Simulation summary

DFT-r2SCAN run on Ru7Ir3 (P-6m2, #187) finished: length of lattice vector a = 2.713 angstrom, c-axis lattice parameter = 21.53 angstrom
DFT-r2SCAN run on Co4PtAl5 (P4/mmm, #123), V_Al⁰ (site 1 of 3), 40-atom cell, chemical potentials of the pure elements finished: defect formation enthalpy ΔHf = 3.75 eV
DFT-HSE06 run on Cs2ThI6 (P-3m1), (10-10) surface, 21.7 Å film finished: electron affinity χ = 2.14 eV
DFT-PBEsol run on CrFeNi6 (P4/mmm, #123), Au_Ni (next to 2 Cr, 2 Fe and 8 Ni), 1/24 substitution finished: density of electronic states g(E) within roughly 0.4 eV on either side of the Fermi level = 1.142 states/eV per atom, spin polarization ratio near the Fermi energy = 5.31 %, total spin magnetic moment of the cell = 26.94 μB, largest atomic spin magnetic moment = 2.965 μB
DFT-PBEsol run on ScAgGe (P-6m2), (11-20) surface, 4.3 Å film finished: surface energy per unit area = 1.28 J m⁻²
DFT-r2SCAN run on Au2Cu (I4/mmm, #139), (001)-oriented surface, 21.9 Å thick layer finished: mean NN distance = 2.679 angstrom, slab thickness between the outermost nuclei = 20.86 angstrom, minimum nearest-neighbour distance = 2.659 angstrom
r2SCAN+D4 run on Ca6Ag16N (Im-3m), neutral C interstitial, 46-atom cell finished: density of electronic states g(E) within roughly 0.4 eV on either side of the Fermi level = 0.364 states/eV per atom
DFT-HSE06 run on GaBP2 (P3m1) finished: computed widest DOS gap near the Fermi level EF = 0.968 eV, computed electronic gap between occupied and empty levels = 0.968 eV
DFT (LDA) run on scheelite-type calcium molybdenum oxide (I41/a, #88), Ta_Mo, 1/8 substitution finished: total spin magnetic moment of the cell = 0.939 μB, largest atomic spin magnetic moment = 0.104 μB
DFT-PBEsol run on NiCu4Al2 (R3m, #160), (11-20)-oriented surface, 5.3 Å thick layer finished: surface energy per unit area = 1.63 J m⁻²
mBJ run on Ca3SiS (Imma, #74) finished: computed energy gap = 0.98 eV
LAK run on Ca5As4P4 (C2/m), neutral Ca vacancy (site 2 of 3), 26-atom cell, from the pure elements (remark: doubtful: it includes the strain energy of another functional's geometry) finished: defect formation enthalpy ΔHf = 4.64 eV
r2SCAN+SOC run on Ga2GeBi (I-42d, #122), (110)-oriented surface, 4.2 Å thick layer finished: work function = 4.27 eV
DFT-r2SCAN run on HfSn2S6, Ga substituting for Sn in a sheet, 1 in 8 finished: length of lattice vector a = 6.320 angstrom, geometric thickness (center to center of the outermost atoms) = 2.948 angstrom, average distance from the dopant site to its 6 nearest neighbors = 2.494 angstrom, per-atom area change ΔA/A0 = -1.510 %
OFR2 run on Mn5Si3-type Y5Si3, Bi_Si, 1/12 substitution finished: density of electronic states g(E) within roughly 0.4 eV on either side of the Fermi level = 0.628 states/eV per atom
DFT-PBEsol run on ScPd4Au5 (P-1) finished: formation enthalpy = -0.40 eV atom⁻¹